Task: estimate the DFT (PBEsol) result for the Co<sub>Rh</sub> defect in CrRh (space group #123) (sublattice concentration 1/16).
Answer: average DOS within approximately ±0.4 eV of the Fermi level 1.082 states/eV per atom

Q: What does r2SCAN meta-GGA give for the neutral Vac<sub>N</sub> defect (site 3 of 4) in Zr<sub>7</sub>TaC<sub>4</sub>N<sub>4</sub> (space group #6) (32-site supercell)?
A: The mean outward displacement of first-shell atoms from the defect site is 0.080 angstrom and the maximum displacement of a host atom from its unrelaxed position is 0.148 angstrom.

Q: What does r2SCAN meta-GGA give for a (100)-oriented film of Ba<sub>3</sub>Al<sub>2</sub>Sn<sub>2</sub> (film thickness ~11 Å)?
A: The calculated band-gap energy is 0.00 eV.

Task: estimate the optB88-vdW result for HfTi5C3N3 (space group P4mm).
Answer: average DOS within approximately ±0.4 eV of the Fermi level 0.330 states/eV per atom

Q: What does EV93 give for Ni substituting for Pt (site 1 of 2) in Pt3Al (space group I4/mcm) (1 in 24)?
A: The average DOS within approximately ±0.4 eV of the Fermi level is 0.560 states/eV per atom.

Q: What does r2SCAN+SOC give for the (110) surface of Hf3MoRu2 (space group P4/mmm) (11.4 Å film)?
A: The average DOS within approximately ±0.2 eV of the Fermi level is 0.904 states/eV per atom.

Task: estimate the HSEsol result for SrBiO<sub>2</sub>Br(110) surface (space group #11) (10.8 Å thick layer).
Answer: calculated band-gap energy 4.22 eV

Task: estimate the DFT-LDA result for the Ge<sub>Al</sub> defect (next to 2 Al) in Y<sub>3</sub>CuAl<sub>3</sub> (space group #2) (sublattice concentration 1/12).
Answer: average DOS within approximately ±0.4 eV of the Fermi level 0.856 states/eV per atom

Task: estimate the r2SCAN meta-GGA result for the neutral C<sub>i</sub> defect in Sc<sub>3</sub>O (space group #193) (Sc-rich case, periodic cell with 24 atoms).
Answer: E<sub>f</sub> -1.55 eV

Task: estimate the r2SCAN+D3(BJ) result for Pt<sub>5</sub>Se<sub>8</sub>Te<sub>2</sub> (space group #164).
Answer: a-axis lattice constant 3.800 angstrom and unit-cell edge length c 25.83 angstrom

Q: What does DFT (PBEsol) give for HfAgZn (space group #187)?
A: The volume is 17.0 Å^3/atom.

Task: estimate the BLYP result for TiW<sub>2</sub>Mn (space group #216) (remark: doubtful: it includes the strain energy of another functional's geometry).
Answer: ΔH<sub>f</sub> -0.05 eV/atom

Task: estimate the DFT (PBEsol) result for Zr<sub>2</sub>Ni<sub>4</sub>GaSb(10-10) surface (space group #164) (10.7 Å thick layer).
Answer: surface energy per unit area 2.39 J/m^2

Task: estimate the HSE06 hybrid DFT result for Al<sub>2</sub>V<sub>2</sub>O<sub>7</sub>(001) surface (space group #15) (14.5 Å thick layer).
Answer: total magnetic moment per atom 0.18 μ_B/atom

Q: What does r2SCAN+SOC give for Mg<sub>2</sub>LaY<sub>2</sub>(001) surface (space group #63) (5.5 Å thick layer) (remark: doubtful: it includes the strain energy of another functional's geometry)?
A: The surface energy per unit area is 0.90 J/m^2.

Task: estimate the DFT-LDA result for Ti<sub>6</sub>ZnGa (space group #200).
Answer: average DOS within approximately ±0.4 eV of the Fermi level 1.193 states/eV per atom

Q: What does DFT-LDA give for Cd<sub>2</sub>SeTe(100) surface (space group #31) (6.7 Å thick layer)?
A: The conduction band minimum below the vacuum level is 4.05 eV.

Q: What does DFT (PBEsol) give for a neutral Ge-on-Pd antisite (site 2 of 3) in Sr2Pd4Ge3Si (space group P-4m2) (30-atom cell)?
A: The average DOS within approximately ±0.4 eV of the Fermi level is 0.438 states/eV per atom.

Task: estimate the DFT-LDA result for SrZn<sub>2</sub>AlSi(100) surface (space group #107) (4.2 Å thick layer).
Answer: electron work function 3.12 eV

Q: What does HSE06+D3 give for a two-dimensional crystal of MgPb<sub>2</sub>I<sub>6</sub> (space group #12) (3L)?
A: The calculated band-gap energy is 3.22 eV.

Task: estimate the HSE06 hybrid DFT result for BaNiRuGe<sub>2</sub>(100) surface (space group #119) (4.0 Å thick layer) (remark: doubtful: it includes the strain energy of another functional's geometry).
Answer: surface energy per unit area 1.18 J/m^2

Q: What does rVV10 give for the In<sub>Te</sub> defect (site 3 of 3) in monoclinic GaTe (sublattice concentration 1/18)?
A: The calculated E<sub>LUMO</sub> − E<sub>HOMO</sub> is 0.000 eV.

Q: What does HSEsol give for a (010)-oriented film of Mg<sub>5</sub>Rh<sub>6</sub>Bi (~13 Å thick ({110} of the parent cubic lattice))?
A: The electron work function is 4.31 eV.

Q: What does r2SCAN meta-GGA give for In<sub>2</sub>Te<sub>3</sub>(10-11) surface (space group #167) (6.1 Å thick layer)?
A: The mean nearest-neighbour distance is 2.802 angstrom, the slab thickness d between the centres of the outermost atoms is 5.457 angstrom and the smallest interatomic separation is 2.727 angstrom.

Task: estimate the HSE06 hybrid DFT result for PbZrO<sub>3</sub> (space group #14).
Answer: calculated largest eigenvalue gap in the neighborhood of the Fermi level 3.965 eV and calculated E<sub>LUMO</sub> − E<sub>HOMO</sub> 3.965 eV

Q: What does HISS give for Ru(0001) surface (space group #166) (10.7 Å thick layer) (remark: doubtful: it includes the strain energy of another functional's geometry)?
A: The surface energy per unit area is 2.95 J/m^2.

Q: What does DFT (PBEsol) give for the (100) surface of Ag5Sn (space group Cmmm) (6.3 Å film)?
A: The surface energy per unit area is 0.99 J/m^2.

Q: What does DFT-LDA give for the Bi<sub>Mo</sub> defect (next to 2 S and 4 Te) in TiMo<sub>3</sub>S<sub>2</sub>Te<sub>6</sub> (space group #6) (sublattice concentration 1/6) (remark: doubtful: it includes the strain energy of another functional's geometry)?
A: The substitution energy E<sub>sub</sub> is 3.21 eV.

Q: What does HSE06 hybrid DFT give for the Tl<sub>In</sub> defect in PdZnIn<sub>4</sub> (space group #123) (sublattice concentration 1/16) (remark: doubtful: it includes the strain energy of another functional's geometry)?
A: The substitution energy E<sub>sub</sub> is 0.45 eV.

Task: estimate the OFR2 result for Mo substituting for V (12-fold site) in V5Sb4 (space group I4/m) (1 in 15).
Answer: average DOS within approximately ±0.4 eV of the Fermi level 0.723 states/eV per atom

Task: estimate the PET-MAD-S 1.6 (machine-learned potential) result for RaSr<sub>2</sub>PdO<sub>5</sub> (space group #71).
Answer: volume 15.6 Å^3/atom

Q: What does sX-LDA give for CdZnSi<sub>2</sub>As<sub>4</sub> (space group #82)?
A: The volume is 22.0 Å^3/atom.